PBE+D3(BJ) predicts that ScAlTe₃ [P3m1] (remark: doubtful: the gap is so narrow that the bands may be inverted) has a hole mass (harmonic mean over directions) of 0.493 m_e.
WC predicts that Ba₂GaSbO₆ [P4/mmm] (remark: doubtful: it includes the strain energy of another functional's geometry) has a formation energy of -2.25 eV per atom.